{"formula": "O₅Sm₂Ti", "sg": "Pnma", "xc": "r2SCAN", "rms displacement at 298 K (O, a) [Å]": 0.082, "rms displacement at 298 K (O, b) [Å]": 0.073, "rms displacement at 298 K (O, c) [Å]": 0.085}